We ran PBEsol ΔSCF on r2SCAN+rVV10 geometries on a C atom (bonded to O and Mo, and to 3 Mo of the surface; C-O 1.25 Å, C-Mo 2.26 Å, C-surface Mo 2.07 to 2.62 Å) of intact adsorbed Mo(CO)6 on Mo(110) (clean surface) (coverage 0.89 per nm²) (remark: not checked against measurements; partly dissociated, with a bond stretched by over 18%) and found that its chemical shift ΔE_b of the C 1s photoelectron line after adding the work function of the surface without adsorbates, taking C attached to O and Mo in gas-phase Mo hexacarbonyl as zero is -3.52 eV.
We ran r2SCAN ΔSCF on r2SCAN+rVV10 geometries on a C atom (in C2H6N; bonded to 3 H and N; one of 4 alike) of reacted Sn(NMe2)4 (split into C4H12N2Sn (on W) and 2 × C2H6N (on W)) on W(110) (clean surface) (coverage 0.88 per nm²) (remark: not checked against measurements; other products may be lower) and found that its vacuum-referenced C 1s binding-energy shift (using the adsorbate-free surface work function) relative to C bonded to 3 H and N in gaseous Sn(NMe2)4 is -0.65 eV, its ΔE_initial(C 1s) relative to C bonded to 3 H and N in Sn(NMe₂)₄(g), after adding the work function Φ of the adsorbate-free surface is 1.82 eV and its final-state (screening) part of the C 1s shift (relative to C bonded to 3 H and N in gaseous Sn(NMe2)4, after adding the adsorbate-free surface's work function) is -2.47 eV.
We ran PBEsol ΔSCF on r2SCAN+rVV10 geometries on a C atom (in C12H33N4Ti; bonded to 2 H, N and C; C-N 1.46 Å, C-C 1.53 Å; one of 3 alike) of reacted Ti(NEtMe)4 (turned into C12H33N4Ti (with H from the slab, on O)) on α-cristobalite SiO2 (101) with silanol number α_OH = 4.9 nm⁻² (single silanols) (coverage 0.61 per nm²) (remark: not checked against measurements; other products may be lower) and found that its core-level C 1s binding-energy shift (relative to C bonded to 2 H, N and C in gaseous Ti(NEtMe)4) is 0.01 eV.
When a C atom (bonded to 3 H and C; 2.4 Å above the adsorbate-free surface's top heavy atom) of intact adsorbed C2H6 on p(2×2)-O/Ir(111) (0.25 ML, fcc hollow) (coverage 0.98 per nm²) is calculated with RPBE ΔSCF on r2SCAN+rVV10 geometries (remark: not checked against measurements), the vacuum-referenced C 1s binding-energy shift (work function of the adsorbate-free surface added) vs. gas-phase C2H6 (C bonded to 3 H and C) is -1.24 eV.
When a C atom (bonded to 2 H and O, and to Ru of the surface) of intact adsorbed HCHO on 0.25 ML O(hcp)/Ru(0001)-(2×2) (coverage 0.99 per nm²) is calculated with PBEsol ΔSCF on r2SCAN+rVV10 geometries (remark: not checked against measurements), the shift in C 1s binding energy from that of C bonded to 2 H and O in HCHO vapor, after adding the surface's pre-adsorption work function is -5.13 eV.
When a C atom (bonded to H, N and C; one of 2 alike) of intact adsorbed pyridine on hydroxyl-covered monoclinic HfO2(-111) with OH densities of 2.3 nm⁻² (terminal) and 2.3 nm⁻² (bridging) (coverage 0.76 per nm²) is calculated with PBEsol ΔSCF on r2SCAN+rVV10 geometries (remark: not checked against measurements), the core-level C 1s binding-energy shift (relative to C bonded to H, N and C in gaseous pyridine) is -0.04 eV.
When a C atom (bonded to H, N and C; one of 2 alike) of intact adsorbed pyridine on bare α-Al2O3(0001) (coverage 0.73 per nm²) is calculated with r2SCAN ΔSCF on r2SCAN+rVV10 geometries (remark: not checked against measurements; less sure, as electrons probably drifted into a level that the hole pulls down), the core-level C 1s binding-energy shift (relative to C bonded to H, N and C in gaseous pyridine) is 0.57 eV and the final-state (screening) part of the C 1s shift (relative to C bonded to H, N and C in gaseous pyridine) is -1.06 eV.
When a C atom (in C5H13AlO; bonded to 3 H and C; one of 2 alike) of reacted AlMe2(OiPr) (turned into C5H13AlFO (with F from the slab, on Si)) on silicon (100) surface in the 2×1 reconstruction with one fluorine atom bonded to each dimer atom (coverage 0.85 per nm²) is calculated with PBEsol ΔSCF on r2SCAN+rVV10 geometries (remark: not checked against measurements; other products may be lower), the shift in carbon 1s binding energy from that of carbon bonded to 3 H and one C in gaseous dimethylaluminium isopropoxide is 0.38 eV.
We ran r2SCAN ΔSCF on r2SCAN+rVV10 geometries on a C atom (in C2H7GaN; bonded to 3 H and C) of the adsorbed product of the step N-GaEt2* + NH3 → N-GaEt(NH2)* + C2H6 (earlier: GaEt3 binds at N-H and loses Et as C2H6) on β-Si3N4(0001) surface with 6.0 NH2 and 6.0 NH groups per nm² (coverage 0.67 per nm²) (remark: not checked against measurements; the product may have lower forms) and found that its C 1s chemical shift ΔE_b against C with 3 H and one C as neighbours in triethylgallium vapour is -1.44 eV, its initial-state part of the C 1s shift (relative to C bonded to 3 H and C in gaseous GaEt3) is -0.50 eV and its final-state (screening) part of the C 1s shift (relative to C bonded to 3 H and C in gaseous GaEt3) is -0.94 eV.
When a C atom (in C8H10O2Ru; bonded to O and Ru; C-O 1.19 Å, C-Ru 1.80 Å) of the adsorbed product of the step Ru(dmbd)(CO)3 → Ru(dmbd)(CO)2* + CO* (dmbd = 2,3-dimethylbutadiene) on bare TiN (100) substrate (coverage 0.86 per nm²) is calculated with PBEsol ΔSCF on r2SCAN+rVV10 geometries (remark: not checked against measurements; the product may have lower forms), the chemical shift ΔE_b of the C 1s photoelectron line, aligned to vacuum by adding the pre-adsorption work function and referred to C attached to O and Ru in gas-phase Ru(dmbd)(CO)3 is -3.75 eV.
When a C atom (bonded to 3 H and C) of intact adsorbed acetic acid on clean Si-Co-Si trilayer-terminated CoSi2(111) (coverage 0.91 per nm²) is calculated with RPBE ΔSCF on r2SCAN+rVV10 geometries (remark: not checked against measurements; at best metastable, as a reacted form is lower; the hole is probably overscreened in this small cell; a charge-transfer final state, so the main line may lie higher), the vacuum-referenced C 1s binding-energy shift (work function of the adsorbate-free surface added) vs. gas-phase AcOH (C bonded to 3 H and C) is -0.29 eV.
When a C atom (in CH3S; bonded to 3 H and S) of reacted MeSH (split into CH3S (on Zr) and H (on O)) on hydroxylated m-ZrO2(-111) at a bridging OH coverage of 4.5 nm⁻² (coverage 0.75 per nm²) is calculated with PBEsol ΔSCF on r2SCAN+rVV10 geometries (remark: not checked against measurements; other products may be lower), the core-level C 1s binding-energy shift (relative to C bonded to 3 H and S in gaseous MeSH) is -2.15 eV.
When a C atom (bonded to 3 H and C; one of 2 alike) of intact adsorbed acetone on bare Rh(111) (coverage 1.01 per nm²) is calculated with PBEsol ΔSCF on r2SCAN+rVV10 geometries (remark: not checked against measurements), the core-level C 1s binding-energy shift (relative to C bonded to 3 H and C in gaseous acetone, after adding the adsorbate-free surface's work function) is -1.96 eV.
We ran r2SCAN ΔSCF on r2SCAN+rVV10 geometries on a C atom (bonded to H and 2 C; one of 2 alike) of intact adsorbed thiophene on bare Cu(111) (coverage 1.14 per nm²) (remark: not checked against measurements) and found that its core-level C 1s binding-energy shift (relative to C bonded to H and 2 C in gaseous thiophene, after adding the adsorbate-free surface's work function) is -0.91 eV, its initial-state part of the C 1s shift (relative to C bonded to H and 2 C in gaseous thiophene, after adding the adsorbate-free surface's work function) is 1.84 eV and its final-state (screening) part of the C 1s shift (relative to C bonded to H and 2 C in gaseous thiophene, after adding the adsorbate-free surface's work function) is -2.75 eV.
We ran r2SCAN ΔSCF on r2SCAN+rVV10 geometries on a C atom (in C2H6N; bonded to 3 H and N; one of 2 alike) of reacted ZrCp(NMe2)3 (split into C9H17N2Zr (on O and Zn) and C2H6N (on Ga)) on bare, unpassivated amorphous InGaZnO4 (coverage 0.86 per nm²) (remark: not checked against measurements; one small patch, and a learned potential made the glass; other products may be lower) and found that its XPS chemical shift of C 1s relative to carbon bonded to 3 H and N in gaseous cyclopentadienyl tris(dimethylamino)zirconium is 0.21 eV, its initial-state part of the C 1s shift (relative to C bonded to 3 H and N in gaseous ZrCp(NMe2)3) is 1.27 eV and its final-state (screening) part of the C 1s shift (relative to C bonded to 3 H and N in gaseous ZrCp(NMe2)3) is -1.06 eV.